Computed values

H interstitial in amorphous In-Mg-Zn-O (In:Mg:Zn = 3:1:2), mean value over the sites / HSE06 (relaxed in HSE06) (remark: a learned potential made the glass; not checked against measurements; the RPA puts such levels lower in energy; some of its traps are shallow in r2SCAN, and may ionise in a larger cell) / Ec − ε(-1/+1) -0.69 eV / Ec − E(+1/-1), both charge states taken after any downhill hop -0.71 eV
interstitial H in amorphous In-Ga-Sn oxide (In:Ga:Sn = 4:1:1), mean over samples / HISS (remark: a learned potential made the glass; not checked against measurements; some of its traps are shallow in r2SCAN, and may ionise in a larger cell) / (+1/-1) charge transition level below the conduction band minimum, between the most stable site of each charge state -0.51 eV
interstitial oxygen in amorphous In2O3, site whose q = 0 relaxed structure is a peroxide, In–O distances 2.16 and 2.22 Å to one O and 2.11, 2.33 and 2.53 Å to its partner / HSE (remark: a learned potential made the glass; not checked against measurements, and a related check on crystals missed; a single hole may be bound too weakly; one site in one model) / Ec − ε(-1/0) 0.37 eV / Ec − ε(-2/-1) 0.99 eV / ε(-1/0) − Ev 1.67 eV / ε(-2/-1) − Ev 1.04 eV
interstitial H in amorphous In-Sn-O with an In/Sn atomic ratio of 1/1, mean value over the sites / r²SCAN (remark: a learned potential made the glass; not checked against measurements; the RPA puts such levels lower in energy) / Ec − E(+1/-1) (q = -1: hydride only) -1.64 eV
chlorine-on-oxygen substitutional defect in Ga2O3 (amorphous), O site, first coordination shell in the undefected structure: 3 Ga at 1.90, 1.90, 1.98 Å / HSE (remark: a learned potential made the glass; not checked against measurements; one site in one model; one of its charges may have a lower form) / Ec − ε(-1/+1) -0.26 eV
Hf atom occupying the B lattice site of a freestanding h-BN single layer / r²SCAN+rVV10+SOC (remark: depends on the cell's size; the electrons may not be bound; the conduction band edge is a weakly bound state; such values missed their lab check) / Ec − ε(-1/0) -0.08 eV
an O vacancy in amorphous In-Ga-Zn oxide (In:Ga:Zn = 1:3:2), mean over sites / HSE (remark: a learned potential made the glass; not checked against measurements; the RPA puts such levels lower in energy) / Ec − ε(0/+2) 0.27 eV / Ec − E(+2/0), both charge states taken after any downhill hop 0.13 eV
an interstitial O2 molecule in amorphous In-Ga-Zn oxide (In:Ga:Zn = 1:4:1), at a site beside a void where it rests at charge 0 as a triplet O2 molecule, with O bonded to no metal, and O bonded to In at 2.50 Å / HISS (remark: a learned potential made the glass; not checked against measurements, and a related check on crystals missed; one site in one model) / Ec − ε(-2/0) 1.40 eV / Ec − ε(-1/0) 1.45 eV / Ec − ε(-2/-1) 1.35 eV
vacant O site in amorphous In–Sn–Zn oxide (In:Sn:Zn = 1:1:1), mean value over the sites / HSE (remark: a learned potential made the glass; not checked against measurements; the RPA puts such levels lower in energy; leaves out sites that trap nothing, so probably too deep for the whole film; some of its traps are shallow in r2SCAN, and may ionise in a larger cell) / Ec − ε(0/+2) -0.41 eV / Ec − E(+2/0), both charge states taken after any downhill hop -0.53 eV / +2/0 thermodynamic charge-state transition level below the conduction band minimum, one site for both charges -0.10 eV
rutile germanium oxide, substitutional Mo on the Ge site / HSE (remark: less sure for a partly filled d or f shell; a charge may not be stable; the host's gap may be too narrow) / Ec − ε(-1/0) 0.07 eV
missing oxygen atom in amorphous In-Ta oxide with an In-to-Ta atomic ratio of 5:1, averaged over 3 O sites, each coordinated by 3 In / HSE (remark: a learned potential made the glass; not checked against measurements; the RPA puts such levels lower in energy; single trapped electrons weren't searched, and may be lower in hybrids; some of its traps are shallow in r2SCAN, and may ionise in a larger cell; at some sites another trap is over 1 eV lower) / Ec − ε(0/+2) 0.30 eV / Ec − E(+2/0), both charge states taken after any downhill hop 0.26 eV
self-trapped holes (a peroxide at charge +2) in amorphous In-Ga-Zn oxide (In:Ga:Zn = 4:1:1), on atoms within a few Å of an O site at the top of the valence band, originally bonded to Ga at 1.83 Å, Zn at 1.94 Å, Zn at 2.10 Å, In at 2.17 Å / r²SCAN (remark: a learned potential made the glass; not checked against measurements, and a related check on crystals missed; a single hole may be bound too weakly; one site in one model; the holes would rather be in the valence band) / Ec − ε(0/+1) 1.32 eV / ε(0/+1) − Ev -0.17 eV